r2SCAN with semicore states gives a Zn atom (bonded to 3 O at 1.90 to 1.92 Å) in InGaZnO4 in the amorphous phase (defect-free, melt-quenched sample 8) (remark: such values missed their lab check; a learned potential made the glass) a ⁶⁷Zn quadrupole coupling C_Q (eQV_zz/h) of 56.3 MHz.